Task: estimate the r²SCAN+rVV10 result for the reaction GaCl(g) → GaCl* (adsorption of a growth species) on clean InAs(110) (1.57 nm² cell) (remark: not checked against measurements).
Answer: adsorption energy E_ads (negative if bound) -1.41 eV

Task: estimate the RPBE on rescaled rev-vdW-DF2 geometries result for B/Cu(110) (boron in the energetically favored site, area density 1.8 nm⁻²) (remark: the same calculation in rev-vdW-DF2 missed its lab check on pure metals).
Answer: adsorption energy of B relative to gas-phase BH₃ − 3/2 H₂ (negative = exothermic) 0.37 eV

Q: What does RPBE on rescaled rev-vdW-DF2 geometries give for N* on Al-terminated Al₃Ti(110) (nitrogen in the energetically favored site, area density 1.4 nm⁻²) (remark: the same calculation in rev-vdW-DF2 missed its lab check on pure metals)?
A: The adsorption energy of N relative to gas-phase NH₃ − 3/2 H₂ (negative = exothermic) is -0.11 eV.

Task: estimate the r²SCAN+rVV10 on rescaled rev-vdW-DF2 geometries result for the carbon atom adsorbed on the Al/Ru termination of RuAl(110) (carbon in the energetically favored site, area density 1.3 nm⁻²) (remark: the same calculation in rev-vdW-DF2 missed its lab check on pure metals; the slab may have a lower magnetic state).
Answer: reaction energy ΔE for CH₄(g) + * → C* + 2 H₂(g) (negative if exothermic) 1.32 eV

Task: estimate the rev-vdW-DF2 result for F* on Si-terminated IrSi(011) (axis convention b < a < c, θ(F) = 1.3 nm⁻², most favourable site) (remark: this method missed its lab check on pure metals).
Answer: binding energy of F with respect to gaseous HF less half a H₂ molecule, negative if exothermic -1.63 eV

Task: estimate the BEEF-vdW on rescaled rev-vdW-DF2 geometries result for atomic Cl on the W(100) surface (1.2 Cl atoms/nm², most stable site) (remark: the same calculation in rev-vdW-DF2 missed its lab check on pure metals).
Answer: binding energy of Cl with respect to gaseous HCl less half a H₂ molecule, negative if exothermic -2.24 eV

Task: estimate the RPBE on rescaled rev-vdW-DF2 geometries result for atomic H on the TiN(100) surface (hydrogen in the energetically favored site, area density 1.4 nm⁻²) (remark: the same calculation in rev-vdW-DF2 missed its lab check on pure metals; run without spin, though it may be magnetic).
Answer: E_ads(H) vs. ½ H₂(g) (exothermic if < 0) 0.42 eV

Task: estimate the rev-vdW-DF2//r²SCAN+rVV10 result for the reaction InCH3(g) → InCH3* (adsorption of a growth species) on clean InN(101̄0) surface (surface supercell of 1.61 nm²) (remark: not checked against measurements).
Answer: adsorption energy E_ads (negative if bound) -2.28 eV